DFT results

The Ga-N pair (GaZr–NO) in baddeleyite (ZrO<sub>2</sub>) (charge +4, at a 3-fold site of O, C1 symmetry, local vibrational mode: the highest of 3, mainly a stretch of O-N) was studied in RPBE at r2SCAN's lattice (remark: its lab check passed, but had no case like this; the structure may be metastable in r2SCAN), where its harmonic frequency equals 1405 cm-1.

Within DFT-PBEsol, the band of the C-C stretch of CH bonded to two C and Ru (mixed with the skeletal bend at CH bonded to two C and Ru; C-C stretch of CH2 bonded to two C; the lower in wavenumber of 2 such; one mode per cell) at the reacting site after the step Ru(chd)(CO)3 → Ru(chd)(CO)2* + CO (chd = 1,3-cyclohexadiene) on β-Si<sub>3</sub>N<sub>4</sub>(0001) with surface densities of 6.0 nm⁻² for NH<sub>2</sub> and 6.0 nm⁻² for NH (supercell cross-section 1.5 nm²) (remark: such values missed their lab check in r2SCAN+rVV10; the product may have lower forms) is found to have a harmonic vibrational frequency of 998 cm-1.

Within r2SCAN+rVV10, a gain peak (mostly the bend of CH bonded to two C, Mo and Pt) in the infrared difference spectrum (after less before, reacting groups only, field normal to the surface, 20 cm-1 line width) of the step Pt(MeCp)Me3 → Pt(MeCp)Me2* + Me* on bare (110)-oriented Mo (supercell cross-section 1.1 nm²) (remark: such values missed their lab check in r2SCAN+rVV10; other bonds also changed, which the equation doesn't show; the product may have lower forms) is found to have a harmonic vibrational frequency of 1036 cm-1.

The band of the Hf-O stretch of O bonded to three Hf and Si (one mode per cell) at the reacting site after the step O-H* + SiCl4 → O-SiCl3* + HCl on hydroxyl-terminated monoclinic HfO<sub>2</sub>(-111) with 2.3 terminal and 2.3 bridged OH per nm² (supercell cross-section 1.3 nm²) was studied in rev-vdW-DF2 (remark: such values missed their lab check in r2SCAN+rVV10; the product may have lower forms; less sure, as it couples to atoms that were held), where its harmonic vibrational frequency equals 447 cm-1.

A gain peak (mostly the O-H stretch of OH bonded to Si) in the infrared difference spectrum (after less before, reacting groups only, field normal to the surface, 20 cm-1 line width) of the step O-SiMe3* + SiCl4 → O-SiCl3* + SiMe3Cl (earlier: SiMe3(NMe2) binds at O-H and loses NMe2 as HNMe2) on OH-terminated α-cristobalite SiO<sub>2</sub>(101) with 4.9 single Si-OH groups per nm² (supercell cross-section 1.6 nm²) was studied in r2SCAN+rVV10 (remark: such values missed their lab check in r2SCAN+rVV10; the product may have lower forms), where its harmonic vibrational frequency equals 3838 cm-1.

Within HSE06 at r2SCAN's lattice, the N-vacancy pair (NO–VO) in cubic Y<sub>2</sub>O<sub>3</sub> (space group Ia-3, No. 206) (charge +1, C1 symmetry, local vibrational mode: the only one, mainly a stretch of Y-N) (remark: its lab check passed, but had no case like this) is found to have a harmonic frequency of 673 cm-1.

Within rev-vdW-DF2, the band of the bend of SiH bonded to three Si (6 modes per cell) beside the reacting site before the step SiHCl3(g) → SiCl3* + H* (at two bonded surface atoms (bare Si and bare Si)) on Si(110) slab with H atoms on the remaining surface sites (supercell cross-section 1.3 nm²) is found to have an intensity-weighted ⟨ν̃_harm⟩ of 601 cm-1.

Within rev-vdW-DF2, the band of the symmetric W-C stretch of C bonded to Mo, O and three W (mixed with the skeletal bend at C bonded to Mo, O and three W; the higher in wavenumber of 2 such; one mode per cell) at the reacting site after the step Mo(CO)6 → Mo(CO)5* + CO* on bare (110)-oriented W (supercell cross-section 1.1 nm²) (remark: such values missed their lab check in r2SCAN+rVV10; the product may have lower forms) is found to have a harmonic vibrational frequency of 569 cm-1.